Computed values

Formula	Space group	Functional	Result
MoFeRh₂	#139	r2SCAN	minimum iron–rhodium bond distance d_min 2.68 Å; minimum molybdenum–rhodium bond distance d_min 2.68 Å
SrAgSb	P63/mmc	r²SCAN+rVV10	elastic constant C11 122 GPa; elastic constant C12 43.6 GPa; elastic constant C13 23.3 GPa; elastic constant C33 58.4 GPa; elastic constant C44 27.9 GPa
La₂AgAu₄Ge₃	#115	r2SCAN	density of states at the Fermi level with spin-orbit coupling 0.48 per eV per atom
CdIn₂UCl₈	#10	HSE06	magnitude of the largest U magnetic moment within atomic spheres 1.87 μB
MnAu₆	#123	r2SCAN	theoretical Eg (with SOC) 0.00 eV
stage-2 LiC₁₂	-	r²SCAN+rVV10	cell volume per atom 8.5 Å3/atom
La₂Rh₅C₃	#127	r2SCAN	perceptual lightness L* 76; color coordinate a* 1; CIE 1976 b* coordinate 4; C* 4
GdYPt4Sn2	P-6m2	r2SCAN	plasma energy 4.41 eV; r.m.s. Fermi speed 5.90 ×10⁵ m/s; ρλ 16.0 ×10⁻¹⁶ Ω m²; ħω_p,min 2.93 eV; Drude plasma energy (maximum over directions) 4.99 eV; resistivity scaling figure of merit ρλ for the best axis 13.0 ×10⁻¹⁶ Ω m²
TlAgZrF₆	#149	r2SCAN	conduction-band density-of-states effective mass 0.78 m_e; CB effective density of states at 300 K 1.7e+19 cm⁻³; ΔE to next CB 1.12 eV; valence band DOS mass 32 m_e; effective DOS Nv (T = 300 K) 4.6e+21 cm⁻³; E(VB) − E(VB−1) 0.00 eV
Y₃AlN	#63	r2SCAN	4d-projected electron count per Y site in the occupied bands 1.8; EF-referenced center of mass of the occupied Y 4d partial DOS -1.89 eV; 3p-projected electron count per Al site in the occupied bands 2.5; EF-referenced center of mass of the occupied Al 3p partial DOS -1.39 eV; 2p-projected electron count per N site in the occupied bands 4.1; EF-referenced center of mass of the occupied N 2p partial DOS -3.51 eV
VOTe	#59	r²SCAN+rVV10	3d-projected electron count per V site in the occupied bands 3.3; EF-referenced center of mass of the occupied V 3d partial DOS -2.90 eV; 2p-projected electron count per O site in the occupied bands 4.9; EF-referenced center of mass of the occupied O 2p partial DOS -5.88 eV; 5s-projected electron count per Te site in the occupied bands 1.9; EF-referenced center of mass of the occupied Te 5s partial DOS -11.48 eV
BaSn₂P₂	#105	r²SCAN+rVV10	formation energy -0.56 eV/atom
C₂₆H₂₄Cd₂N₆O₁₄	#2	r²SCAN+rVV10	in-plane effective electron mass m*e,∥ 33 m_e; conduction-band density-of-states effective mass 11 m_e; CB effective density of states at 300 K 8.8e+20 cm⁻³; ΔE to next CB 0.10 eV; mh* 26 m_e; intralayer hole effective mass 38 m_e
Sc₆Ir₅Cu	#65	r2SCAN	Sc 3d projected DOS at the Fermi level (states/eV per Sc atom) 0.33; Ir 5d projected DOS at the Fermi level (states/eV per Ir atom) 0.25; Cu 3d projected DOS at the Fermi level (states/eV per Cu atom) 0.19
LaAuSb	#156	r²SCAN+rVV10	Bader volume averaged over La sites 23.0 Å³; Bader volume averaged over Au sites 28.1 Å³; Bader volume averaged over Sb sites 29.2 Å³
FeAs₂O₄	#135	r²SCAN+U	conduction-band density-of-states effective mass 1.0 m_e; CB effective density of states at 300 K 2.6e+19 cm⁻³; spacing of the two lowest conduction bands in the spin channel of the CBM 0.16 eV; mh* 44 m_e; valence band DOS mass 23 m_e; effective DOS Nv (T = 300 K) 2.7e+21 cm⁻³